Computed values

compound; space group; system; functional; remark; result
monoclinic HfO2; -; tin–carbon complex (Sn_Hf–C_O); HSE06; some electrons of C_O–Sn_Hf(-4) may be the host's own; Eb (energy released on pairing) for n-type limit, EF = Ec -1.11 eV
2H-WS2; P63/mmc; vacancy–tantalum complex (V_S–Ta_W); HSE06; -; "Eb (energy released on pairing) for p-type limit, EF = Ev 0.07 eV; Eb (energy released on pairing) for EF = Ev + Eg/2 0.07 eV; Eb (energy released on pairing) for n-type limit, EF = Ec -0.34 eV; Eb (energy released on pairing) for neutral pair from neutral constituents 0.07 eV"
gallium nitride (GaN); -; germanium–carbon complex (Ge_Ga–C_Ga); HSE06; -; "Eb (energy released on pairing) for p-type limit, EF = Ev -0.35 eV; Eb (energy released on pairing) for EF = Ev + Eg/2 -0.19 eV; Eb (energy released on pairing) for n-type limit, EF = Ec 0.41 eV; Eb (energy released on pairing) for neutral pair from neutral constituents 0.41 eV"
indium gallium zinc oxide (InGaZnO4); P2/m; tin–gallium complex (Sn_Ga–Ga_Zn), ordered alloy phase; PBE0; -; Eb (energy released on pairing) for (Ga_Zn-Sn_Ga)[2+] from Ga_Zn[+] + Sn_Ga[+] -0.37 eV
m-ZrO2; -; hydrogen–carbon complex (H_i–C_O); r2SCAN; "C_O–H_i(+7) may not be converged; C_O(+6) may not be converged"; Eb (energy released on pairing) for (C_O-H_i)[7+] from C_O[6+] + H_i[+] -0.59 eV
zinc-blende InP; F-43m; Cd on In's site next to S on P's site; HSE06; -; "Eb (energy released on pairing) for p-type limit, EF = Ev 0.53 eV; Eb (energy released on pairing) for EF = Ev + Eg/2 0.53 eV; Eb (energy released on pairing) for n-type limit, EF = Ec 0.53 eV; Eb (energy released on pairing) for neutral pair from neutral constituents 1.88 eV"
Si; -; gallium–gallium complex (Ga_Si–Ga_Si); HSE06; -; "Eb (energy released on pairing) for p-type limit, EF = Ev 0.84 eV; Eb (energy released on pairing) for EF = Ev + Eg/2 -0.28 eV; Eb (energy released on pairing) for n-type limit, EF = Ec -0.60 eV; Eb (energy released on pairing) for neutral pair from neutral constituents 0.84 eV"
bixbyite In2O3; Ia-3; Si on In's site next to Zr on In's site; HSE06; -; Eb (energy released on pairing) for (Si_In-Zr_In)[2+] from Si_In[+] + Zr_In[+] -0.04 eV
gallium antimonide (GaSb); -; vacancy–zinc complex (V_Sb–Zn_Ga); HSE06; "the host may rearrange around Zn_Ga–v_Sb(-2); v_Sb(-1) can rearrange into a lower defect; v_Sb can rearrange into a lower defect"; Eb (energy released on pairing) for (Zn_Ga-V_Sb)[2-] from Zn_Ga[-] + V_Sb[-] 0.32 eV
wurtzite ZnO; P63mc; Ag on Zn's site next to interstitial Li; HSE06; -; "Eb (energy released on pairing) for p-type limit, EF = Ev 0.03 eV; Eb (energy released on pairing) for EF = Ev + Eg/2 0.83 eV; Eb (energy released on pairing) for n-type limit, EF = Ec 0.83 eV; Eb (energy released on pairing) for neutral pair from neutral constituents 2.23 eV"
gallium arsenide (GaAs); -; boron–boron complex (B_Ga–B_Ga); r2SCAN; -; Eb (energy released on pairing) for (B_Ga-B_Ga)[0] from B_Ga[0] + B_Ga[0] -0.13 eV
rutile (TiO2); -; vacancy–aluminum complex (V_O–Al_Ti); HSE06; sensitive to the host's soft mode; "Eb (energy released on pairing) for (Al_Ti-V_O)[2+] from Al_Ti[0] + V_O[2+] 0.23 eV; Eb (energy released on pairing) for (Al_Ti-V_O)[+] from Al_Ti[-] + V_O[2+] 0.15 eV; Eb (energy released on pairing) for (Al_Ti-V_O)[0] from Al_Ti[-] + V_O[+] 0.03 eV"
CuAu-I ordered InGaAs2; P-4m2; hydrogen–zinc complex (H_i–Zn_Ga), ordered alloy phase; HSE06; -; Eb (energy released on pairing) for (Zn_Ga-H_i)[0] from Zn_Ga[-] + H_i[+] 0.68 eV
alpha-Al2O3; R-3c; C on O's site next to C on O's site; r2SCAN; "C_O–C_O(+8) may not be converged; the host may rearrange around C_O–C_O(+8); C_O(+4) may not be converged; a level of C_O–C_O may be missing"; Eb (energy released on pairing) for (C_O-C_O)[8+] from C_O[4+] + C_O[4+] -2.58 eV
A-La2O3; -; hydrogen–yttrium complex (H_i–Y_La); HSE06; -; "Eb (energy released on pairing) for Fermi level at the host's own trapped hole's level 0.11 eV; Eb (energy released on pairing) for EF = Ev + Eg/2 0.25 eV"
beta-Ga2O3; C2/m; gallium–sulfur complex (Ga_i–S_O); HSE06; -; "Eb (energy released on pairing) for n-type limit, EF = Ec 0.23 eV; Eb (energy released on pairing) for neutral pair from neutral constituents 0.23 eV"